First-principles data

amorphous InGaZnO4 of low density (5.53 g/cm³), O atom (bonded to 1 In, 1 Ga and 1 Zn; 2.98 Å from the defect) at an O vacancy holding one H (charge -1; as H on metal; the missing O was bonded to 2 In, 1 Ga and 1 Zn; nearest metals Zn at 1.9 Å, Ga at 2.0 Å, In at 2.6 Å, In at 2.8 Å and Ga at 3.2 Å) / HSE06 on r2SCAN geometries (remark: such values missed their lab check; a learned potential made the glass; metals trap two of the electrons, and in HSE06 such forms are almost never as stable as charge +1) / C_Q(¹⁷O) 5.78 MHz